We ran r2SCAN with HSE06 band edges on a vacant Br site (Va_Br) in Li2MgBr4 [Cmmm] (4g site at (0.26, 0, 0)) and found that its unpaired-electron count n_unp at a net charge of +1 is 0.00, its unpaired-electron count n_unp at a net charge of 0 is 1 and its unpaired-electron count n_unp at a net charge of -1 is 0.00.